compound; functional; remark; result
amorphous 49.7SiO2·18.1B2O3·16.1Al2O3·16.1ZnO; r2SCAN+rVV10; a learned potential made the glass; "density 2.628 g cm⁻³; Young modulus 65.298 GPa; cation coordination number (mean) 3.855; average nearest-neighbor bond length 1.662 Å; formation energy per atom (E_form) -2.762 eV/atom"
amorphous 87.7HfO2·7Sc2O3·5.3MgO; r2SCAN+rVV10; a learned potential made the glass; "density 8.699 g cm⁻³; Young modulus 152.346 GPa; cation coordination number (mean) 6.325; average nearest-neighbor bond length 2.104 Å; formation energy per atom (E_form) -3.715 eV/atom"
a-Si0.53Al0.47O0.938N0.551; r2SCAN+rVV10; a learned potential made the glass; density 2.93 g cm⁻³
amorphous 47.1La2O3·26.5SiO2·26.5ZrO2; r2SCAN+rVV10; a learned potential made the glass; "density 5.563 g cm⁻³; Young modulus 82.365 GPa; cation coordination number (mean) 6.253; average nearest-neighbor bond length 2.326 Å; formation energy per atom (E_form) -3.619 eV/atom"